DFT results

Within r2SCAN, La9Pd4Pt2 (P1) is found to have an average distance between Pd and its 9 nearest neighbours of 3.154 Å.